Calculated properties

Formula, Symmetry, Case, Theory, Remark, Result
YPd2Al, P6_3/mmc, -, DFT-r2SCAN, -, shear elastic modulus 38.5 GPa; Young's modulus E 104 GPa; Poisson's ratio (μ) 0.35; calculated density 7.30 g/cm3; bulk modulus under hydrostatic loading 112 GPa; universal elastic anisotropy (AU) 0.05
CoTaO4, P2/c, -, r2SCAN+U, -, band gap pressure coefficient 5.9 meV/GPa; theoretical band gap volume deformation potential -1.35 eV; theoretical rate of change of the minimum vertical gap with the natural logarithm of volume -1.72 eV; bulk modulus under hydrostatic loading 230 GPa
CaMnCoGe2, I-4m2, -, DFT-r2SCAN, -, unscreened Drude plasma energy 2.88 eV; lowest plasmon frequency 15.81 eV; absorptance averaged over the solar spectrum in the opaque limit 53 %; visible light transmittance of a 10 nm film 27 %; bandwidth of hyperbolic dispersion 0.00 eV; ⟨ε2^inter⟩ (800–2500 nm) 18
Tm5Zr3Ni16As12, P-62m, -, DFT-r2SCAN, -, n(Tm 5d) per atom summed over filled states 2.3; n(Zr 4d) per atom summed over filled states 3.3; Zr 4d-band center vs. EF (occupied states) -3.15 eV; n(Ni 3d) per atom summed over filled states 8.9; Ni 3d-band center vs. EF (occupied states) -2.14 eV; n(As 4s) per atom summed over filled states 1.5
CsMnP4O12, P2_1, -, r2SCAN+U, -, electron band mass 31.00 m_0
Bi2In2Se5, P-3m1, -, r2SCAN+rVV10, -, interband part of Im ε(ω) at a photon energy of 3 eV 20; interband part of Im ε(ω) at a photon energy of 5 eV 6.4
C7H18N2, Cmc21, -, r2SCAN+rVV10, -, electron effective mass along c 0.59 m_0; effective electron mass in the b direction 1.8 m_0; electron effective mass along the a axis 28 m_0
TlPHSe3, C2/m, -, r2SCAN+rVV10, -, E_above_hull 13 meV per atom; cohesive energy 2.93 eV/atom; calculated density 5.39 g/cm3; E_form (SOC) -0.177 eV/atom
RbBSe3, P21/c, -, r2SCAN+rVV10, -, mean Bader effective charge QB of Rb 0.82 e; mean Bader effective charge QB of B 0.84 e; mean Bader effective charge QB of Se -0.56 e
Li2ZrTiRh2Sn2, P-4m2, -, DFT-r2SCAN, -, conduction-band density-of-states effective mass 2.1 m_0; CB effective density of states at 300 K 7.4e+19 cm^-3; energy offset of the second conduction band from the first 0.00 eV; hole effective mass 1.1 m_0; valence-band density-of-states effective mass 2.1 m_0; effective density of states in the valence band at 300 K 7.5e+19 cm^-3
Ni3Pd, P6_3/mmc, -, DFT-r2SCAN, -, theoretical bandgap 0.0 eV
Sc2Pd2Si3, Cmcm, -, DFT-r2SCAN, "metallic, and in good metals electrons carry most of the heat", "K/G 1.86; longitudinal wave velocity 6.50 km s⁻¹; transverse acoustic velocity 3.64 km s⁻¹; average sound speed v_avg 4.05 km s⁻¹; ΘD 475 K; κph,min 1.2 W/(m·K)"
Sr2InAl7, P-4m2, -, DFT-r2SCAN, -, partial DOS of Sr 4d states at EF per eV and Sr atom 0.15; partial DOS of In 5s states at EF per eV and In atom 0.066; partial DOS of In 5p states at EF per eV and In atom 0.11; partial DOS of Al 3p states at EF per eV and Al atom 0.16
Cs9Fe2O8, C2/c, -, r2SCAN+U, -, first-neighbor distance r(Fe–O) 1.87 Å; first-neighbor distance r(Cs–O) 2.86 Å
Pu3SnH, Pm-3m, 119Sn Mössbauer spectrum, DFT-r2SCAN, -, Sn Mössbauer shift δ (w.r.t. CaSnO3 or SnO2) 1.69 mm/s; quadrupole splitting (QS) at the Sn site 0.00 mm/s
Y8CO4N3, R-3m, -, DFT-r2SCAN, -, formation energy per atom -2.5 eV/atom